Simulation summary

| crystal | system | functional | remark | result |
|---|---|---|---|---|
| bare Ir(111) | C atom (in C2H5; bonded to 3 H and C; one of 2 alike) of the adsorbed product of the step ZnEt* → Zn* + Et* (earlier: ZnEt2 dissociates at its bond to Et), coverage 0.98 per nm² | r2SCAN on r2SCAN+rVV10 geometries | the product may have lower forms | Bader charge of C (ground state) -0.01 e; Bader charge of C (with the core hole, counting its charge) -1.13 e; adsorbate's gain of Bader electrons with the core hole (which overstates the charge transfer) 0.57 |
| bare m-ZrO2(-111) surface | C atom (bonded to H, 2 C and Ru, and to Zr of the surface) of intact adsorbed Ru(EtCp)2, coverage 0.75 per nm² | r2SCAN on r2SCAN+rVV10 geometries | - | Bader charge of C (ground state) -0.25 e; Bader charge of C (with the core hole, counting its charge) -1.28 e; adsorbate's gain of Bader electrons with the core hole (which overstates the charge transfer) 0.11 |
| gaseous tetrakis(dimethylamido)molybdenum (Mo(NMe2)4) | C atom (bonded to 3 H and N; one of 8 alike), isolated molecule | r2SCAN on r2SCAN+rVV10 geometries | - | Bader charge of C (ground state) 0.35 e; Bader charge of C (with the core hole, counting its charge) -0.75 e |
| TiN(111) with a complete O monolayer at the would-be N positions and 1/3 ML of H bound to O | C atom (in a molecule with no bond to the surface; bonded to 3 H and N; one of 3 alike) of intact adsorbed NMe3, coverage 1.08 per nm² | r2SCAN on r2SCAN+rVV10 geometries | an idealized termination; the hole is probably overscreened in this small cell; a charge-transfer final state, so the main line may lie higher | Bader charge of C (with the core hole, counting its charge) -0.86 e; adsorbate's gain of Bader electrons with the core hole (which overstates the charge transfer) 0.61 |
| gaseous triethylantimony (SbEt3) | C atom (bonded to 3 H and C; one of 3 alike), isolated molecule | r2SCAN on r2SCAN+rVV10 geometries | - | Bader charge of C (ground state) 0.00 e; Bader charge of C (with the core hole, counting its charge) -1.11 e |
| Si(100)-(2×1):H with H–Si–Si–H dimers | C atom (in C9H17HfN2; bonded to 3 H and N; one of 4 alike) of the adsorbed product of the step Si-H* + HfCp(NMe2)3 → Si-Hf(C5H5)(NMe2)2* + HNMe2, coverage 0.85 per nm² | r2SCAN on r2SCAN+rVV10 geometries | the product may have lower forms | Bader charge of C (ground state) 0.43 e; Bader charge of C (with the core hole, counting its charge) -0.72 e; adsorbate's gain of Bader electrons with the core hole (which overstates the charge transfer) 0.16; range of the initial-state C 1s shifts over the like atoms (highest less lowest) 0.10 eV |
| bare TiSi2 (001) substrate (C54 phase) | C atom (bonded to 3 H and C, and to Ti of the surface) of intact adsorbed AlEt3, coverage 0.64 per nm² | r2SCAN on r2SCAN+rVV10 geometries | the thin slab distorts; the surface is metastable, as it has a lower form | Bader charge of C (ground state) 0.00 e; Bader charge of C (with the core hole, counting its charge) -1.12 e; adsorbate's gain of Bader electrons with the core hole (which overstates the charge transfer) 0.42 |
| clean amorphous InGaZnO4 surface | C atom (bonded to 3 H and C; C-C 1.52 Å) of intact adsorbed AlMe2(OiPr), coverage 0.86 per nm² | r2SCAN on r2SCAN+rVV10 geometries | one small patch, and a learned potential made the glass | Bader charge of C (ground state) -0.03 e; Bader charge of C (with the core hole, counting its charge) -1.11 e; adsorbate's gain of Bader electrons with the core hole (which overstates the charge transfer) 0.11 |
| OH-terminated α-cristobalite SiO2(101) bearing 4.9 single Si–OH groups per square nanometer | C atom (in C3H9O3Si; bonded to 3 H and Si; one of 2 alike) of the adsorbed product of the step O-SiMe3* + O3 → O-SiMe2(OOOMe)* (earlier: SiMe3(NMe2) binds at O-H and loses NMe2 as HNMe2), coverage 0.61 per nm² | r2SCAN on r2SCAN+rVV10 geometries | the product may have lower forms | Bader charge of C (ground state) -0.84 e; Bader charge of C (with the core hole, counting its charge) -1.43 e; adsorbate's gain of Bader electrons with the core hole (which overstates the charge transfer) 0.08; range of the initial-state C 1s shifts over the like atoms (highest less lowest) 0.15 eV |
| clean Mo(110) | C atom (bonded to H and 2 C, and to Mo of the surface; C-C 1.44 to 1.46 Å, C-surface Mo 2.20 Å; one of 3 alike) of intact adsorbed PhSH, coverage 0.89 per nm² | r2SCAN on r2SCAN+rVV10 geometries | at best metastable, as a reacted form is lower | Bader charge of C (ground state) -0.19 e; Bader charge of C (with the core hole, counting its charge) -1.25 e; adsorbate's gain of Bader electrons with the core hole (which overstates the charge transfer) 0.86; range of the initial-state C 1s shifts over the like atoms (highest less lowest) 0.47 eV |
| clean Rh(111) | C atom (in CO; bonded to O, and to 3 Rh of the surface) of reacted Co(CO)3(NO) (split into C2CoNO3 (on Rh) and CO (on Rh)), coverage 1.01 per nm² | r2SCAN on r2SCAN+rVV10 geometries | other products may be lower | Bader charge of C (ground state) 0.77 e; Bader charge of C (with the core hole, counting its charge) 0.07 e; adsorbate's gain of Bader electrons with the core hole (which overstates the charge transfer) 1.16 |
| clean Si-Co-Si trilayer-terminated CoSi2(111) | C atom (bonded to O and Co; C-O 1.14 Å, C-Co 1.80 Å; one of 2 alike) of intact adsorbed Co(CO)3(NO), coverage 0.91 per nm² | r2SCAN on r2SCAN+rVV10 geometries | at best metastable, as a reacted form is lower | Bader charge of C (ground state) 1.04 e; Bader charge of C (with the core hole, counting its charge) 0.41 e; adsorbate's gain of Bader electrons with the core hole (which overstates the charge transfer) 0.85 |
| clean Ru(0001) | C atom (in C8H10ORu; bonded to H, 2 C and Ru; one of 5 alike) of reacted RuCpEt(CO)2 (split into C8H10ORu (on Ru) and CO (on Ru)), coverage 0.99 per nm² | r2SCAN on r2SCAN+rVV10 geometries | other products may be lower | Bader charge of C (ground state) -0.06 e; range of the initial-state C 1s shifts over the like atoms (highest less lowest) 0.14 eV |
| monoclinic HfO2(-111) hydroxylated to 2.3 bridged and 2.3 terminal OH groups/nm² | C atom (in C13H17Hf; bonded to 3 C and Hf; one of 2 alike) of the adsorbed product of the step O-H* + Hf(MeCp)2Me(OMe) → O-Hf(MeCp)2Me* + MeOH, coverage 0.76 per nm² | r2SCAN on r2SCAN+rVV10 geometries | the product may have lower forms | Bader charge of C (ground state) -0.05 e; Bader charge of C (with the core hole, counting its charge) -1.26 e; adsorbate's gain of Bader electrons with the core hole (which overstates the charge transfer) 0.13; range of the initial-state C 1s shifts over the like atoms (highest less lowest) 0.08 eV |
| beta-silicon nitride | C in an interstitial position, charge +2, atom: C with 2 N at 1.39 Å and 2 Si at 2.04 to 2.05 Å, part of the defect | r2SCAN | - | Bader charge of C (ground state) 0.48 e |
| bare cubic TaN(100), distorted | C atom (bonded to 3 H and C; one of 2 alike) of intact adsorbed acetylacetone (enol), coverage 0.65 per nm² | r2SCAN on r2SCAN+rVV10 geometries | the thin slab distorts; the surface is metastable, as it has a lower form; at best metastable, as a reacted form is lower | Bader charge of C (ground state) 0.00 e; Bader charge of C (with the core hole, counting its charge) -1.13 e; adsorbate's gain of Bader electrons with the core hole (which overstates the charge transfer) 0.44; range of the initial-state C 1s shifts over the like atoms (highest less lowest) 0.32 eV |
| 4H-silicon carbide | complex formed by a F dopant on a C site and a P dopant on a Si site, 4H polytype, charge 0, on the Si site with 4 C at 1.89 to 1.90 Å and the C site with 4 Si at 1.89 Å, atom: C with 1 P at 1.88 Å and 3 Si at 1.88 to 1.92 Å, 1.9 Å from the defect | r2SCAN | - | Bader charge of C (ground state) -2.43 e; change in the Bader charge of C (from the perfect crystal) 0.30 e |
| clean NiSi(010) surface (indexed in Pnma with b as the shortest axis) | C atom (bonded to O and Co, and to Ni of the surface) of intact adsorbed Co(CO)3(NO), coverage 0.89 per nm² | r2SCAN on r2SCAN+rVV10 geometries | the thin slab distorts; the surface is metastable, as it has a lower form; partly dissociated, with a bond stretched by over 18%; a bond of the surface opens | Bader charge of C (ground state) 0.86 e; Bader charge of C (with the core hole, counting its charge) 0.22 e; adsorbate's gain of Bader electrons with the core hole (which overstates the charge transfer) 0.97 |
| gaseous 1-ethylcyclopentadiene (EtCpH) | C atom (bonded to H and 2 C; C-C 1.35 to 1.50 Å), isolated molecule | r2SCAN on r2SCAN+rVV10 geometries | - | Bader charge of C (ground state) 0.02 e; Bader charge of C (with the core hole, counting its charge) -1.17 e |
| clean Co(0001) | C atom (in C5O5W; bonded to O and W; one of 3 alike) of reacted W(CO)6 (split into C5O5W (on Co) and CO (on Co)), coverage 1.19 per nm² | r2SCAN on r2SCAN+rVV10 geometries | other products may be lower | Bader charge of C (ground state) 0.84 e; Bader charge of C (with the core hole, counting its charge) 0.18 e; local spin moment of C (ground state) 0.01 μB; local spin moment of C (with the core hole) -0.18 μB; adsorbate's gain of Bader electrons with the core hole (which overstates the charge transfer) 0.96; range of the initial-state C 1s shifts over the like atoms (highest less lowest) 0.23 eV |
| bare RuAl(110) | C atom (in C4H10AlO; bonded to 3 H and Al) of reacted AlMe2(OiPr) (split into C4H10AlO (on Al and Ru) and CH3 (on Ru)), coverage 1.00 per nm² | r2SCAN on r2SCAN+rVV10 geometries | other products may be lower | Bader charge of C (ground state) -0.68 e |
| clean Ta(110) | C atom (in CH3O; bonded to 3 H and O) of reacted MeOH (split into CH3O (on Ta) and H (on Ta)), coverage 0.81 per nm² | r2SCAN on r2SCAN+rVV10 geometries | other products may be lower | Bader charge of C (ground state) 0.40 e; Bader charge of C (with the core hole, counting its charge) -0.67 e; adsorbate's gain of Bader electrons with the core hole (which overstates the charge transfer) 0.44 |
| clean Cu(111) | C atom (in C2H5Zn; bonded to 3 H and C) of reacted ZnEt2 (split into C2H5Zn (on Cu) and C2H5 (on Cu)), coverage 0.67 per nm² | r2SCAN on r2SCAN+rVV10 geometries | other products may be lower | Bader charge of C (ground state) 0.03 e; Bader charge of C (with the core hole, counting its charge) -1.10 e; adsorbate's gain of Bader electrons with the core hole (which overstates the charge transfer) 0.50 |
| clean NiAl(110) surface | C atom (bonded to H, 2 C and Mg; one of 5 alike) of intact adsorbed MgCp2, coverage 1.08 per nm² | r2SCAN on r2SCAN+rVV10 geometries | partly dissociated, with a bond stretched by over 18% | Bader charge of C (ground state) -0.28 e; Bader charge of C (with the core hole, counting its charge) -1.32 e; adsorbate's gain of Bader electrons with the core hole (which overstates the charge transfer) 0.50; range of the initial-state C 1s shifts over the like atoms (highest less lowest) 0.12 eV |